Calculated properties

| compound | space group | case | theory | remark | result |
|---|---|---|---|---|---|
| adsorbed ethanol on the bare (111) surface of iridium | - | 0.98 intact molecules per nm² | vdW-DF2 | - | shortest bond from adsorbate O to surface Ir 2.43 Å |
| initially unpassivated aluminum (110) surface with chlorine adsorbed to an areal density of 17.8 atoms/nm² | - | reaction 1/2 Cl2(g) → Cl(surface), lateral cell area of 0.90 nm² | rev-vdW-DF2//r2SCAN+rVV10 | r2SCAN+rVV10 missed its lab check; a rebuilt layer, which a real surface needn't reach | mean reaction energy (from zero up to this coverage) -2.20 eV; mean reaction energy (from 13.3 per nm² up to this coverage) -2.08 eV |
| low-density a-InGaZnO4 model with ρ = 5.53 g·cm⁻³ | - | O atom (bonded to 2 In and 1 Ga; 3.20 Å from the defect) at an O vacancy (charge +2; the missing O was bonded to 2 In, 1 Ga and 1 Zn; nearest metals Ga at 2.2 Å, In at 2.3 Å, In at 2.6 Å, Zn at 3.7 Å and Zn at 3.7 Å) | HSE06 on r2SCAN geometries | such values missed their lab check; a learned potential made the glass; includes a lasting rearrangement of the glass | quadrupole coupling C_Q of ¹⁷O 3.53 MHz |
| beta-Ga2O3 | C2/m | S on O's site next to a vacancy of O, charge 0, on the O site with 3 Ga at 1.84 to 1.94 Å, atom: Ga with 2 O at 1.90 to 1.91 Å, 1 S at 2.23 Å and 1 Ga at 2.53 Å, 1.4 Å from the defect | HSE06 ΔSCF on r2SCAN geometries | such values missed their lab check, which had only other elements | core-level Ga 2p binding-energy shift (relative to the same site in the perfect crystal) -0.31 eV; core-level Ga 2p binding-energy shift (relative to the mean over Ga's sites in the perfect crystal) -0.27 eV |
| near-interfacial O_i defect in an a-HfO2/a-InGaZn4O7 stack | - | distance to interface 1 = 1.9 Å, in a-HfO2, local coordination 2 Hf + 1 O at q = +2, 4 Hf at q = -2 | HISS | one site in one model; the same calculation in HSE06 missed its lab check | transition level above valence band of amorphous InGaZn4O7 (+1/0) 1.66 eV; transition level above valence band of amorphous InGaZn4O7 (0/-2) 2.30 eV |
| wurtzite GaN doped with 33.3% In on the cation sites | - | film orientation (0001), 0% biaxial strain, Ga32In16N48 simulation cell, one quasi-random structure | r2SCAN+rVV10 | the same calculation in HSE06 missed its lab check | computed band gap (counting any defect levels) 1.30 eV |
| SiO2(101) (α-cristobalite, single SiOH: 4.9 nm⁻²) | - | C atom (in a molecule with no bond to the surface; bonded to 2 C and N) of intact adsorbed aniline, surface concentration Γ = 0.61 nm⁻² | PBEsol ΔSCF on r2SCAN+rVV10 geometries | not checked against measurements | core-level C 1s binding-energy shift (relative to C bonded to N and 2 C in gaseous aniline) 0.17 eV |
| gaseous PtI2 | - | name: platinum diiodide | r2SCAN-D4//ωB97X-D3(BJ) | not checked against measurements; includes a large, rough spin-orbit shift | vertical ionization energy 9.12 eV |
| reaction Ru(EtCp)(dmpd)* → Ru(EtCp)* + dmpd* on Ru(0001) | - | dmpd: 2,4-dimethylpentadienyl | optB88-vdW//rev-vdW-DF2 | the same calculation in rev-vdW-DF2 missed its lab check; an adsorbed state has a lower form, perhaps behind a barrier; only an estimate, as no saddle converged | activation barrier from the adsorbed reactant 0.80 eV |
| neutral complex [Ti(C10H12N2O8)(H2O)] in water | - | distorted pentagonal bipyramidal, singlet, ligand bound by 2 amine N and 4 carboxyl O; ligand, in any protonation state: ethylenediaminetetraacetate | ωB97M-V/SMD//B3LYP-D4 with no outer waters | - | lowest Wiberg bond order from Ti to the ligand's carboxyl O 0.56; highest Wiberg bond order from Ti to the ligand's carboxyl O 0.68; lowest Wiberg bond order from Ti to the ligand's amine N 0.38; highest Wiberg bond order from Ti to the ligand's amine N 0.39; Wiberg bond order from Ti to water 0.39 |
| amorphous InZnO_x (In/Zn = 1/2) | - | Zn atom (bonded to 3 O; to 4 O without the defect; 2.00 Å from the defect) at an O vacancy (charge 0; the missing O was bonded to 2 In and 3 Zn; nearest metals Zn at 2.0 Å, In at 2.0 Å, Zn at 2.1 Å, In at 2.2 Å and Zn at 2.5 Å) | DFT (r2SCAN) | not checked against measurements; a learned potential made the glass; it may ionize in a larger cell; with the core hole its sign may differ | initial-state Zn 1s binding-energy shift (relative to its element's mean in the defect-free film) 0.59 eV; initial-state Zn 1s binding-energy shift (relative to the same atom without the defect) 0.18 eV |
| reaction Al(N(CH3)2)2(iPr-amd)* → Al(N(CH3)2)2* + iPr-amd* on Al/Ni-terminated NiAl(110) | - | iPr-amd: N,N'-diisopropylacetamidinate | harmonic transition-state theory on RPBE//rev-vdW-DF2 | the barrier may be too low, as DFT didn't follow the whole path; the reactant is unbound in this method, so this means little | log10 of the forward rate constant in s⁻¹ (200 °C) 1.2; log10 of the forward rate constant in s⁻¹ (300 °C) 3.1; log10 of the forward rate constant in s⁻¹ (400 °C) 4.5 |
| aqueous cleavage of the Si-O bond of Si(OH)-O at a bridgehead of the cage Si(OSiH2O)3SiH (a cluster model of SiO2) by acid hydrolysis with H3O⁺ | - | 3 extra explicit H2O, [etchant] = 1 M, associative pathway | B3LYP-D4/C-PCM | this method missed its lab check; probably too high, as the hydronium must stay beside the bond | Gibbs energy rise at 25 °C (between the two points that set ωB97M-V's barrier) 98.7 kJ/mol |
| gas-phase EI fragmentation CF3CH=CHF + e⁻ → [F]⁺ + CHFCHCF2 + 2e⁻ | - | parent molecule: (E)-1,3,3,3-tetrafluoropropene | ωB97M-V//ωB97X-D3(BJ) | - | thermochemical threshold energy at 0 K 22.40 eV |
| gaseous Ti(O)H | - | name: hydridooxotitanium | PBE0-D3(BJ)//ωB97X-D3(BJ) | not checked against measurements | vertical ionization energy 8.19 eV; adiabatic ionization energy 7.73 eV; vertical electron affinity 1.12 eV; adiabatic electron affinity 1.19 eV; anion vertical detachment energy 1.23 eV |
| WSi2 | I4/mmm | randomly placed B atoms on Si sites, 3.2 per 100 lattice sites, or 5% of the Si sites, atoms at rest, averaged over directions | PBEsol + Kubo-Greenwood | not checked against measurements; the extrapolation to zero broadening is over 20% unsure; the host has few or slow carriers, so it may be off severalfold | residual resistivity 8.7 μΩ cm; residual resistivity per defect concentration 2.7 μΩ cm per % of sites |